Computed values

We ran ωB97M-V/SMD//B3LYP-D4 with no outer waters on aqueous [MnBr(H2O)5]⁺ (octahedral, sextet) and found that its Mn partial atomic charge (IAO) is 1.41 e, its Br ligand charge (IAO) is -0.80 e, its mean IAO charge of the aqua ligands is 0.08 e, its most positive H atomic charge (IAO) is 0.432 e and its Mn spin population is 4.80.